Simulation summary

cubic SrCl$_2$(111) on α-SeO$_2$(100) by r²SCAN+rVV10 -> work per unit area to separate the interface into two free surfaces 0.464 J/m², d$_{min}$ (film–substrate) 2.68 Å, interface dipole 0.122 eV
rock-salt LiF(100) on trigonal Pr$_2$O$_3$(0001) by r²SCAN+rVV10 -> work per unit area to separate the interface into two free surfaces 0.487 J/m², d$_{min}$ (film–substrate) 2.03 Å, interface dipole -0.385 eV
Fm-3m CaS(100) on I4/mmm Sr2ZnN2(001), fit 2 by r²SCAN+rVV10 -> work per unit area to separate the interface into two free surfaces 0.463 J/m², d$_{min}$ (film–substrate) 2.38 Å, interface dipole 0.748 eV
TiO$_2$(112) [I4$_1$/amd] on rhombohedral SrCN$_2$(01$\bar{1}$2) by r²SCAN+rVV10 -> work per unit area to separate the interface into two free surfaces 0.730 J/m², d$_{min}$ (film–substrate) 2.03 Å, interface dipole 2.35 eV
hexagonal Ti(0001) on cubic YN(100) by r²SCAN+rVV10 (remark: this method failed a lab check: work of separation) -> work per unit area to separate the interface into two free surfaces 2.60 J/m²
rhombohedral RbLuO$_2$(0001) on rhombohedral RbYS$_2$(0001), coincidence cell 2 by r²SCAN+rVV10 -> work per unit area to separate the interface into two free surfaces 1.07 J/m², d$_{min}$ (film–substrate) 2.67 Å, interface dipole -0.109 eV
Fm-3m BaF2(111) on P-3m1 Pd3P2S8(0001) by r²SCAN+rVV10 -> work per unit area to separate the interface into two free surfaces 0.0979 J/m², d$_{min}$ (film–substrate) 2.75 Å, interface dipole -0.141 eV
I4/mcm Ba3TiS5(001) on Pm-3m SrZrO3(100) by r²SCAN+rVV10 -> work per unit area to separate the interface into two free surfaces 0.988 J/m², d$_{min}$ (film–substrate) 2.44 Å, interface dipole 1.87 eV